Formula & Space group & Case & Method & Remark & Result \\
\hline
Fe2BiNbO6 & R3 & - & HLE17 & - & magnetic moment per atom 0.80 μB per atom \\
ScO2 & C2/m & +2.4% biaxial strain in (001), no Poisson relaxation & r²SCAN+D3(BJ) & - & theoretical E_g (direct) 3.946 eV \\
ordered Ge0.2Si0.8C & Cm & - & PET-OMat-S (machine-learned potential) & without LO-TO splitting & ω_max(Γ) 843 1/cm \\
Sr2CN2Cl2 & P-3m1 & - & hybrid DFT (HSE06) & - & theoretical E_g (direct) 4.760 eV; harmonic average of the effective mass of holes over crystal directions 3.457 mₑ \\
B6As5Sb & Pm & ε_biax = -3% in the (100) plane & GFN1-xTB (tight binding) & - & conduction-band effective mass 0.33 mₑ \\
CSe2 & P4_2/mnm & under 3 GPa & r²SCAN+rVV10 & - & ΔV/V_0 -20.48 % \\
Co3Si & P6_3/mmc & under uniaxial strain of +1% in the [0001] direction & DFT (PBEsol) & - & electronic density of states near the Fermi level (within about 0.2 eV) 1.118 states/eV per atom; strain-induced change in total energy 1.387 meV/atom; tension-positive uniaxial stress 4.403 GPa \\
Ni2MnFe & Pmm2 & - & MEAM (force field) & - & mean atomic volume 11.6 Å^3/atom \\